{"formula": "cubic intermetallic NbPtGa", "sg": "F-43m, #216", "case": "ε_[001] = +2%, uniaxial", "xc": "r2SCAN", "calculated electronic band gap [eV]": 0.61}
{"formula": "Cu4Si", "sg": "Im-3m", "xc": "PBEsol", "remark": "without LO-TO splitting", "highest-frequency Γ mode without LO–TO splitting [1/cm]": 425}